(010) InZnBa surface (C2/m), 10.0 Å thick layer
functional: TM
remark: doubtful: it includes the strain energy of another functional's geometry
surface energy γ: 0.75 J/m²

(110) W5As4 surface (I4/m), 20.3 Å thick layer
functional: rVV10
remark: doubtful: it includes the strain energy of another functional's geometry
surface energy γ: 1.14 J/m²